First-principles data

[SevenNet-0 (machine-learned potential)] NbMo₂CrN₄ in #156, P3m1 order with 4% unlike pairs: atomic volume = 10.2 Å³/atom
[mTASK] SnSi₃C₂Ge₂ in #115: density of states within about 0.2 eV of the Fermi energy = 0.146 states/eV per atom
[PBEsol] PbCd₂ZnSe₄ in #1: orientationally averaged effective hole mass (harmonic average) = 0.534 m_e, relative energy vs. the Pm ordering with 62% heteroatomic pairs = -14.04 meV/atom
[PBEsol] Cu3PtZn in C2/c (remark: without LO-TO splitting): highest optical phonon frequency at Γ = 245 cm⁻¹
[PBEsol] MgPb2ZnTe4 in R3m, on the lattice of MgCd2ZnTe4: avg. NN distance rNN = 2.781 Å, mean distance d_avg of the 4 nearest atoms from the Pb site = 2.991 Å
[HSE06] Na₂LiSbSe₄ in #82: CBM effective mass = 0.62 m_e
[PBEsol] Al₅Ga₃As₆Sb₂ in #8: formation energy from the elements = -0.28 eV/atom
[r2SCAN] Hf₅ZrSn₂Ge in #38, -1.2% uniaxial strain along [010]: atomic volume = 21.1 Å³/atom